DFT results

Crystal, System, Theory, Remark, Energy cost of releasing the etch product from the surface into the gas phase [eV]
CoCl₂(10-14) with a single extra CoCl₂ formula unit, "reaction Co(CH3)* + Cl* → CoCl(CH3)(g) at the added Co atom (originally bonded to 4 Cl), 1.49 nm² cell", HSE06-D3(BJ)//r2SCAN+rVV10, not checked against measurements; another spin state is close in energy, 1.50
fluorinated bixbyite In₂O₃(111) with 3.4 F/nm², "reaction In(acac)* + 2 F* → In vacancy + InF2(acac)(g) at a top In atom (originally bonded to 3 O and 3 F), 1.78 nm² cell", r2SCAN+rVV10, not checked against measurements; a state may be metastable, 6.02
non-crystalline ZrF₄, "reaction Zr(acac)2* + 2 F* → Zr vacancy + ZrF2(acac)2(g) at a top Zr atom (originally bonded to 6 F), 1.39 nm² cell", r2SCAN+rVV10, not checked against measurements; a state may be metastable; crowded by its periodic images; one site of one small amorphous model, 3.80
"fluorinated alpha-Al₂O₃(0001), 15.3 F/nm²", "reaction AlH* + 2 F* → Al vacancy + AlHF2(g) at a top Al atom (originally bonded to 3 O and 3 F), 1.37 nm² cell", rev-vdW-DF2//r2SCAN+rVV10, not checked against measurements, 3.53
a-HfO₂ with 6.7 F/nm², "reaction HfH4* → Hf vacancy + HfH4(g) at a top Hf atom (originally bonded to 5 F and 1 O), 1.19 nm² cell", rev-vdW-DF2//r2SCAN+rVV10, "not checked against measurements; one patch of a glass that a learned potential made; the surface is metastable, as it has a lower form", 4.77
amorphous GaF3, "reaction Ga(CH3)2* + F* → Ga vacancy + GaF(CH3)2(g) at a top Ga atom (originally bonded to 5 F), 1.39 nm² cell", rev-vdW-DF2//r2SCAN+rVV10, not checked against measurements; a state may be metastable; one site of one small amorphous model, 1.92
NiCl2(10-14), "reaction Ni(TMEDA)* + 2 Cl* → Ni vacancy + NiCl2(TMEDA)(g) (TMEDA = tetramethylethylenediamine) at a top Ni atom (originally bonded to 5 Cl), 1.44 nm² cell", RPBE//r2SCAN+rVV10, not checked against measurements, 0.15
amorphous HfF4, "reaction Hf(py)* + 4 F* → Hf vacancy + HfF4(py)(g) (py = pyridine) at a top Hf atom (originally bonded to 6 F), 1.39 nm² cell", RPBE//r2SCAN+rVV10, not checked against measurements; one site of one small amorphous model, 0.77
bare wurtzite ZnO(10-10), "reaction ZnCl2(PEt3)2* + 2 H* (on O) → Zn vacancy holding 2 H + ZnCl2(PEt3)2(g) at a top Zn atom (originally bonded to 3 O), 1.34 nm² cell", r2SCAN+rVV10, not checked against measurements, 3.71
fluorinated (-111) surface of monoclinic ZrO₂ with 18.0 F atoms per nm², "reaction Zr(acac)2* + 2 F* → Zr vacancy + ZrF2(acac)2(g) at a top Zr atom (originally bonded to already come out onto the surface, 6.4 Å from its site, and has 6 F), in a rebuilt form of the surface, 1.33 nm² cell", rev-vdW-DF2//r2SCAN+rVV10, "not checked against measurements; crowded by its periodic images; includes a rearrangement of the surface; the surface has many rebuilt forms, and lower ones may exist; the surface is metastable, as it has a lower form", 3.03
LiF(100), "reaction Li(CH3CN)* + F* → Li vacancy + LiF(CH3CN)(g) at a top Li atom (originally bonded to 5 F), 1.18 nm² cell", rev-vdW-DF2//r2SCAN+rVV10, not checked against measurements, 3.22
β-ZrF4(100), "reaction Zr(OCH3)2* + 2 F* → Zr vacancy + ZrF2(OCH3)2(g) at a top Zr atom (originally bonded to 6 F), 1.54 nm² cell", r2SCAN+rVV10, not checked against measurements; a state may be metastable, 4.05